Calculated properties

GGA-PBEsol run on BaMg₄Ge₃ [P4/mmm, tetragonal], neutral Mg-on-Ge antisite defect (Mg_Ge) (8-fold site), calculated in a cell of 32 atoms finished: D(E) averaged from about 0.4 eV below to about 0.4 eV above E_F = 0.247 states/eV per atom
MS0 run on Ta₂Mo₆Se₁₅Cl [Cm, monoclinic] finished: D(E) averaged from about 0.4 eV below to about 0.4 eV above E_F = 0.350 states/eV per atom
BEEF-vdW run on 4Hb-TaSe₂ [P6₃/mmc, hexagonal] finished: D(E) averaged from about 0.4 eV below to about 0.4 eV above E_F = 0.554 states/eV per atom
GGA-PBEsol run on Rh2Ni2AsP [P4mm], Pt substituting for Rh (next to 1 P), 1 in 8 finished: D(E) averaged from about 0.4 eV below to about 0.4 eV above E_F = 0.287 states/eV per atom
r²SCAN run on Na₂MgIrO₄ [P2/m, monoclinic] finished: D(E) averaged from about 0.4 eV below to about 0.4 eV above E_F = 0.310 states/eV per atom, spin polarisation in the vicinity of the Fermi level = -70.35 %, largest local spin magnetic moment μ_spin = 0.532 Bohr magnetons
r²SCAN run on Hf₅CuSb₃ [P6₃/mcm, hexagonal], neutral Hf-on-Cu antisite defect (Hf_Cu), calculated in a cell of 36 atoms finished: D(E) averaged from about 0.4 eV below to about 0.4 eV above E_F = 0.576 states/eV per atom
HSE run on Ba₄Ru₃O₁₀ [Cmce, orthorhombic], In incorporated on the Ru sublattice (In_Ru) (site 1 of 2), 1/6 substitution finished: D(E) averaged from about 0.4 eV below to about 0.4 eV above E_F = 0.047 states/eV per atom, spin polarisation in the vicinity of the Fermi level = -90.76 %, total spin moment m_s of the cell = 9 Bohr magnetons, largest local spin magnetic moment μ_spin = 1.577 Bohr magnetons
HSE run on Ti₆ZnGa [P4/mmm, tetragonal], neutral vacancy on the Ti sublattice (V_Ti) (next to 2 Ga, 8 Ti and 2 Zn), calculated in a cell of 32 atoms finished: D(E) averaged from about 0.4 eV below to about 0.4 eV above E_F = 0.769 states/eV per atom
GGA-PBEsol run on IrCo₃Si₂ [Pmc2₁, orthorhombic], neutral vacancy on the Si sublattice (V_Si) (10-fold site), calculated in a cell of 24 atoms finished: D(E) averaged from about 0.4 eV below to about 0.4 eV above E_F = 1.018 states/eV per atom, spin polarisation in the vicinity of the Fermi level = -16.80 %, total spin moment m_s of the cell = 6.614 Bohr magnetons, largest local spin magnetic moment μ_spin = 0.929 Bohr magnetons
r²SCAN run on Mg₂AuZn₃ [Fmmm, orthorhombic] finished: D(E) averaged from about 0.4 eV below to about 0.4 eV above E_F = 0.263 states/eV per atom
r2SCAN+D3(BJ)-ATM run on Ti₂AlC MAX phase [P6₃/mmc, hexagonal], Y incorporated on the Ti sublattice (Y_Ti), 1/16 substitution finished: D(E) averaged from about 0.4 eV below to about 0.4 eV above E_F = 0.402 states/eV per atom
r²SCAN run on Pt₅AgZn₄ [P4/mmm, tetragonal], neutral Ag-on-Pt antisite defect (Ag_Pt) (site 2 of 3), calculated in a cell of 40 atoms finished: D(E) averaged from about 0.4 eV below to about 0.4 eV above E_F = 0.246 states/eV per atom
AM05 run on Ta₂Co [I4/mcm, tetragonal], Al incorporated on the Co sublattice (Al_Co), 1/8 substitution (remark: doubtful: the average over energy may be far from the value at the Fermi level itself, and can even change the other way) finished: D(E) averaged from about 0.4 eV below to about 0.4 eV above E_F = 0.969 states/eV per atom
r2SCAN+rVV10 run on Ti₂Pt [I4/mmm, tetragonal], Ag incorporated on the Pt sublattice (Ag_Pt), 1/9 substitution finished: D(E) averaged from about 0.4 eV below to about 0.4 eV above E_F = 0.637 states/eV per atom
r²SCAN run on Ti₅Ge₃ [Fmmm, orthorhombic], neutral interstitial H atom (Hᵢ), calculated in a cell of 32 atoms finished: D(E) averaged from about 0.4 eV below to about 0.4 eV above E_F = 0.942 states/eV per atom
LDA (VWN) run on Sn₅Te₇ [P-3m1, trigonal], Sb incorporated on the Sn sublattice (Sb_Sn) (site 3 of 3), 20% Sb substitution finished: D(E) averaged from about 0.4 eV below to about 0.4 eV above E_F = 0.534 states/eV per atom
r2SCAN+SOC run on BaMg₂Zn₂Ge₂ [R-3m, rhombohedral], Sb incorporated on the Ge sublattice (Sb_Ge), 1/8 substitution finished: D(E) averaged from about 0.4 eV below to about 0.4 eV above E_F = 0.202 states/eV per atom
r2SCAN+SOC run on Ta3W5C3N5 [Pm], neutral N vacancy (site 3 of 5), 32-atom cell finished: D(E) averaged from about 0.4 eV below to about 0.4 eV above E_F = 0.385 states/eV per atom
r2SCAN+rVV10 run on Hf₂TiV₂S₁₀ [P-3m1, trigonal], neutral Ti-on-vanadium antisite defect (Ti_V), calculated in a cell of 45 atoms finished: D(E) averaged from about 0.4 eV below to about 0.4 eV above E_F = 0.286 states/eV per atom, spin polarisation in the vicinity of the Fermi level = 77.23 %, total spin moment m_s of the cell = 5.026 Bohr magnetons, largest local spin magnetic moment μ_spin = 1.272 Bohr magnetons
OFR2 run on BaPt₂Ga₂ [I4/mmm, tetragonal], neutral Ba interstitial (Baᵢ), calculated in a cell of 25 atoms finished: D(E) averaged from about 0.4 eV below to about 0.4 eV above E_F = 0.441 states/eV per atom
HSE run on CaPt₃Si [I4mm, tetragonal], neutral interstitial O atom (Oᵢ), calculated in a cell of 25 atoms finished: D(E) averaged from about 0.4 eV below to about 0.4 eV above E_F = 0.196 states/eV per atom
optB86b-vdW run on Ti6CON [P42nm] finished: D(E) averaged from about 0.4 eV below to about 0.4 eV above E_F = 0.544 states/eV per atom
GGA-PBEsol run on K₂RhF₆ [P-3m1, trigonal] finished: D(E) averaged from about 0.4 eV below to about 0.4 eV above E_F = 0.558 states/eV per atom, spin polarisation in the vicinity of the Fermi level = -59.76 %, largest local spin magnetic moment μ_spin = 0.525 Bohr magnetons
BEEF-vdW run on CaAuBi₂ [P4/nmm, tetragonal], neutral Bi-on-Au antisite defect (Bi_Au), calculated in a cell of 32 atoms finished: D(E) averaged from about 0.4 eV below to about 0.4 eV above E_F = 0.522 states/eV per atom